First-principles data

LiHF2 (space group R-3m) | PBEsol | lattice constant a 2.975 Å | lattice constant c 13.15 Å | density 2.270 g/cm³ | mean distance to the nearest neighbour 1.361 Å | mean distance from Li to its 6 nearest neighbours 2.013 Å [expt.: a = 3.003, c = 13.186 Å (CsCl2I type), density 2.22 g/cm³]
cubic InCu$_2$La (space group #225), Pt substitutional on Cu, on 1 of 16 sublattice sites | r2SCAN | lattice constant a 6.866 Å | mean distance from the doped site to its 8 nearest neighbours 2.985 Å | change in volume per atom 0.565 %
hexagonal HfSeTe (space group #187) | rev-vdW-DF2 | lattice constant a 3.746 Å | lattice constant c 13.52 Å
tetragonal TlPt$_5$Si (space group #123), ε$_{biaxial}$ = +2.25%, strain plane (001) in the ordered-cell basis | PBEsol | lattice constant a 4.048 Å | lattice constant c 6.957 Å